DFT results

DFT-r2SCAN predicts that MnTa2O6 [C2/m] has a highest spin magnetic moment among all atomic sites of 4.353 μB.

DFT-PBEsol gives Mg2Zn2S3Te [P3m1] a mean atomic volume of 23.0 Å³/atom.

DFT-r2SCAN gives MgAgAl4 [C2/m] (+0.8% biaxial strain parallel to (001)) (remark: without LO-TO splitting) a highest optical phonon frequency at Γ of 315 cm⁻¹.

MACE-MPA-0 (machine-learned potential) predicts that Ta5WLi4 [Cmmm] (remark: doubtful: it relaxed to a cell whose proportions differ from the given one's by over 8%) has a mean atomic volume of 17.8 Å³/atom.

DFT-PBEsol gives PdSb2 [Fm-3m] a density of states within about 0.2 eV of the Fermi energy of 0.310 states/eV per atom and a mean Fermi velocity ⟨v_F⟩ of 6.970 10⁵ m/s.

DFT (LDA) gives HfZr3CN3 [Pm-3m] a density of states within about 0.2 eV of the Fermi energy of 0.276 states/eV per atom.

PET-OMAD-S (machine-learned potential) gives SrSnC [P4/nmm] a mean atomic volume of 22.6 Å³/atom.

DFT-PBEsol predicts that MnPt5 [Cmmm] (+2% biaxial strain in the (010) plane) has a mean atomic volume of 14.9 Å³/atom.

DFT-r2SCAN predicts that Al2PSb [P3m1] (+1% biaxial strain parallel to (0001)) has a mean atomic volume of 25.1 Å³/atom.

vdW-DF3-opt2 gives Y2Pd4AlGa3 [Amm2] an E_f of -0.80 eV atom⁻¹.

GW (G₀W₀@r2SCAN) predicts that Sr3Ga3Ge2SbO14 [P321] (-1.5% biaxial strain parallel to (0001)) has a theoretical VBM–CBM gap of 5.70 eV.

GLLB-SC predicts that Hf2ZrPtS8 [C2/m] has a theoretical VBM–CBM gap of 1.10 eV.